| Crystal | Symmetry | System | Method | Remark | Result |
|---|---|---|---|---|---|
| the reaction WCp2* → W(Cp)* + (Cp)* on W(110) | - | - | harmonic transition-state theory on rev-vdW-DF2 | this method missed its lab check on barriers; an adsorbate's ring lies on the surface, and has nearly left its metal | base-10 logarithm of the forward reaction rate constant in s⁻¹ at 200 °C 2.9; base-10 logarithm of the forward reaction rate constant in s⁻¹ at 300 °C 4.7; base-10 logarithm of the forward reaction rate constant in s⁻¹ at 400 °C 6.0 |
| pristine AlN (101̄0) facet | - | F atom (in F4Mo; bonded to Mo, and to Al of the surface; F-Mo 2.17 Å, F-surface Al 1.79 Å; one of 2 alike) of reacted MoF6 (split into F4Mo (on Al and N) and 2 × F (on Al)), θ = 1.08 nm⁻² | r²SCAN ΔSCF on r²SCAN+rVV10 geometries | its lab check passed, but had no case like this; other products may be lower; less sure, as electrons probably drifted into a level that the hole pulls down | F 1s core-level binding energy (CLBE, from the surface's pre-adsorption vacuum level, aligned to one measured peak) 690.68 eV |
| a-InZnO (In:Zn = 1:5) | - | O atom (bonded to 1 In and 2 Zn at 1.92 to 2.06 Å), quenched structure 4, no defects | LAK on r²SCAN geometries | such values missed their lab check; a learned potential made the glass | ¹⁷O quadrupole coupling C_Q (eQV_zz/h) 4.60 MHz |
| wurtzite GaN with Mg on 8.33% of the cation sites and Si on 8.33% of the cation sites | - | (0001) film at 0% biaxial strain, one quasi-random Ga40Mg4Si4N48 cell, lowest unconstrained path found for polarization reversal in 48 formula units | HSE06 on r²SCAN+rVV10 geometries | not checked against measurements | barrier height for polarization switching 99.5 meV per formula unit |
| ordered Ga₀.₂₅Al₀.₇₅P | P4̄3m | cerium substitutional on gallium, ordered alloy | r²SCAN | - | cerium Bader net charge at a total defect charge of +1 1.74 e; cerium Bader net charge at a total defect charge of 0 1.66 e |
| amorphous oxide with a metal composition of In:Ga:Zn = 2:1:3 | - | Ga atom (bonded to 4 O; 3.14 Å from the defect) at an O vacancy holding one H (charge -1; as H on metal; the missing O was bonded to 2 In and 1 Ga; nearest metals Ga at 2.0 Å, In at 2.4 Å, In at 2.4 Å, Zn at 3.1 Å and Ga at 3.1 Å) | LAK on r²SCAN geometries | such values missed their lab check; a learned potential made the glass; it may ionize in a larger cell; metals trap two of the electrons, and in HSE06 such forms are almost never as stable as charge +1; includes a lasting rearrangement of the glass | C_Q(⁷¹Ga) 27.0 MHz |
| α-cristobalite SiO2(101) with 4.9 single silanols per nm² | - | etch step (*O)3SiF + H2O(g) → (*O)2SiF(OH) + *OH (H2O breaking the Si-O back bond; biaxially strained by -2%), 1.57 nm² cell | r²SCAN+rVV10 | this method missed its lab check on barriers; a higher saddle may lie on the way | activation energy from the adsorbed state 1.77 eV; transition state energy ETS referenced to the free reactants 1.06 eV; reverse barrier height 1.14 eV |
| monoclinic HfO₂ | - | complex formed by an oxygen monovacancy and a magnesium substitutional on hafnium, oxygen site having 3 hafnium neighbours, mean distance 2.08 Å, excess of spin-up over spin-down worth 0 μB at charge 0 and 1 μB at charge -1, charge 0 relaxed to a metastable form | HISS | such barriers missed their lab check, and real ones can be far lower | classical electron capture barrier at charge 0 from the configuration coordinate diagram 0.02 eV; Marcus barrier for electron capture in charge state 0 0.01 eV |
| reaction Al(CH3CH(CH2)CH3)3* → Al(CH3CH(CH2)CH3)2* + CH3CH(CH2)CH3* on Al/Sc-terminated Al3Sc(111) precovered with 10.3 Sc per nm² | - | slab cell with a surface area of 2.03 nm² | harmonic transition-state theory on RPBE//rev-vdW-DF2 | the surface itself rearranges; no saddle was found on the path; may be too fast, as any rise to the separated fragments isn't counted | base-10 logarithm of the forward reaction rate constant in s⁻¹ at 200 °C 12.5; base-10 logarithm of the forward reaction rate constant in s⁻¹ at 300 °C 12.9; base-10 logarithm of the forward reaction rate constant in s⁻¹ at 400 °C 13.1; log₁₀ of the surface reaction probability per collision from the gas phase at 300 °C 0.0 |
| MoP | P6̄m2 | vacancy-mediated migration of iron, at a P lattice site with a paired P vacancy, rich limits bounded by the pure elements or by spontaneously forming vacancies, no competing compounds included | optB86b-vdW on r²SCAN geometries | the same calculation in r2SCAN missed its lab check; an upper bound; diffusion in real samples may be far faster | Q with thermal equilibrium vacancies (Mo-rich limit) 3.57 eV; Q with thermal equilibrium vacancies (P-rich limit) 4.94 eV |
| gas-phase ligand exchange Ni(Me-amd)2 + SiH2Cl2 → Ni(Me-amd)Cl + SiH2ClN(C(CH3)(NCH3))(CH3) | - | Me-amd: N,N'-dimethylacetamidinate | ωB97M-V//ωB97X-D3(BJ) | not checked against measurements | 298 K reaction enthalpy -13.2 kJ/mol; Gibbs free energy of reaction at 100 °C and 1 bar -27.6 kJ/mol; Gibbs free energy of reaction at 200 °C and 1 bar -31.9 kJ/mol; Gibbs free energy of reaction at 300 °C and 1 bar -36.3 kJ/mol; Gibbs free energy of reaction at 400 °C and 1 bar -40.7 kJ/mol |
| beryllium-doped tetragonal HfO₂ (space group P42/nmc) with Be on 3.12% of its cation sites and compensating vacancies on 1.56% of its O sites | - | film constrained in plane to the (111) net of the polar phase, biaxially strained by 0%, own lowest-energy orientation, alloy modeled by one Hf₃₁BeO₆₃ SQS | r²SCAN+rVV10 | the tetragonal cell is distorted, and is tetragonal only on average | average length of bonds to Be 1.661 angstrom |
| β-Ga₂O₃ | C2/m | complex formed by an indium substitutional on gallium and a hafnium substitutional on gallium, charge +1, on the Ga site with 6 O at 1.94 to 2.07 Å, atom: Hf with 6 O at 2.01 to 2.15 Å, part of the defect | PBEsol ΔSCF on r²SCAN geometries | such values missed their lab check, which had only other elements; the frozen core may make Hf's shifts 10 to 20% too large | Hf 4f BE shift referenced to the hafnium-on-gallium defect with charge +1 0.00 eV |
| a-InGaO (In:Ga = 1:1) | - | Ga atom (bonded to 5 O; to 4 O without the defect; 3.74 Å from the defect) at interstitial H (charge -1; as a hydroxyl; nearest metals In at 2.5 Å, In at 2.5 Å, In at 2.6 Å, In at 2.8 Å and Ga at 3.0 Å) | LAK on r²SCAN geometries | such values missed their lab check; a learned potential made the glass; metals trap two of the electrons, and in HSE06 such forms are almost never as stable as charge +1; includes a lasting rearrangement of the glass | C_Q(⁷¹Ga) 16.3 MHz |
| the reaction CCCO* → C2* + CO* on Rh(100) | - | - | rev-vdW-DF2 | not checked against measurements | ΔEr (each adsorbed species calculated separately) -0.39 eV |
| IrAl(110)/WC-type TaN(0001) CSL heterointerface (Ta-terminated TaN) with interstitial B | - | area per solute 1.14 nm², supercell with 9:16 surface cells, rotation angle 5.9°, in-plane strains in TaN of -0.4% and -4.2% | RPBE | not checked against measurements; an idealized interface, with no sites tried inside the TaN | lowest segregation energy relative to an interstitial site in bulk IrAl (negative = favored) -3.78 eV |
| fluorinated anatase TiO2(001), with 4.7 terminal F per nm², after replacing 0.8 O per nm² by 2 F each | - | 1.28 nm² cell | r²SCAN+rVV10 | a rebuilt layer, which a real surface needn't reach | Bader charge state (average net charge) of newly added F attached to 1 Ti -0.59 e; average F–Ti distance for added F with 1 bonded Ti neighbours 1.750 angstrom |
| uncovered Nb(110) surface | - | reaction Ti(NMe2)4 → Ti(NMe2)3* + NMe2* (dissociative adsorption), in-plane supercell area 1.23 nm² | r²SCAN+rVV10 | its electronic state is in doubt | ΔE_ZPE of the intrinsic activation barrier (adsorbed state → TS) 0.00 eV; zero-point vibrational contribution to the energy of the activated complex, relative to the separated reactants -0.06 eV; zero-point energy correction to the adsorption energy before reaction -0.06 eV |
| La,Nb-codoped polar orthorhombic ZrO₂ (Pca2₁) with 6.25% La and 6.25% Nb on the cation sites | - | (001) film under +2% biaxial strain, one quasirandom Zr₂₈La₂Nb₂O₆₄ supercell, lowest of the unconstrained polarization-reversal paths found, 32 f.u. reversed | r²SCAN+rVV10 | not checked against measurements; the path passes a structure below both polar states | barrier height for polarization switching 7.3 meV per formula unit |
| alpha-quartz GeO₂ | P3₁21 | complex formed by a phosphorus substitutional on germanium and a hafnium substitutional on germanium, charge 0, spin 1/2, about C1 symmetry, nucleus: O with 2 Ge at 1.73 to 1.79 Å, 1.79 Å from the atom with the most spin, the higher in isotropic coupling's size of 2 such | HSE | this charge is never the stable one | ¹⁷O A-tensor eigenvalue of smallest magnitude -116 MHz; intermediate-magnitude principal value of the ¹⁷O hyperfine tensor -117 MHz; ¹⁷O HFC principal value Aii (greatest in magnitude) -151 MHz; core correction A1c to the ¹⁷O Fermi-contact hyperfine coupling 6.57 MHz |
| a-GaZnO (Ga:Zn = 1:1) | - | Zn atom (bonded to 4 O; 3.58 Å from the defect) at an O vacancy holding two H (charge 0; as two H on metals; the missing O was bonded to 2 Ga and 1 Zn; nearest metals Ga at 1.7 Å, Ga at 2.9 Å, Ga at 3.1 Å, Zn at 3.6 Å and Ga at 3.7 Å) | LAK on r²SCAN geometries | such values missed their lab check; a learned potential made the glass; includes a lasting rearrangement of the glass | zinc-67 quadrupolar coupling C_Q 11.2 MHz |
| hydroxylated monoclinic ZrO₂(1̄11) surface (4.5 bridging OH/nm²) | - | Hf atom (in C10H10ClHf; bonded to Cl and 10 C, and to O of the surface) of reacted HfCp2Cl2 (split into C10H10ClHf (on O) and Cl (on Zr)), θ = 0.75 nm⁻² | r²SCAN+rVV10 | other products may be lower | Hf–Cl bond length 2.43 angstrom; minimum Hf–C bond length 2.47 angstrom; d_max(Hf–C) 2.54 angstrom; hafnium–oxygen bond distance to the surface 2.01 angstrom; z coordinate relative to the highest non-hydrogen atom of the slab without adsorbate 2.8 angstrom |
| the transition state of the gas-phase reaction Hf(CH3)2Cp2 + Si(CH3)(OSiH3)3 → Hf(CH3)3Cp + Si(OSiH3)3(cyclo[CHCHCHCHCH]) | - | singlet path; second reactant: a molecular model of a methyl; surface modeled: a low-k organosilicate | ωB97X-D3(BJ) | - | bond-breaking Hf···C distance 3.47 angstrom; MBO(Hf–C) for the breaking bond 0.15; bond-breaking Si···C distance 2.51 angstrom; MBO(Si–C) for the breaking bond 0.40; bond-forming Hf···C distance 2.33 angstrom; BO_Mayer(Hf–C) of the forming bond 0.75 |
| a-InGaO (In:Ga = 1:2) | - | Ga atom (bonded to 4 O; 3.49 Å from the defect) at interstitial H (charge -1; as a hydroxyl; nearest metals Ga at 2.5 Å, Ga at 2.6 Å, In at 2.6 Å, Ga at 2.8 Å and In at 2.8 Å) | r²SCAN | such values missed their lab check; a learned potential made the glass; metals trap two of the electrons, and in HSE06 such forms are almost never as stable as charge +1; includes a lasting rearrangement of the glass | C_Q(⁷¹Ga) 24.1 MHz; electric field gradient asymmetry parameter 0.51 |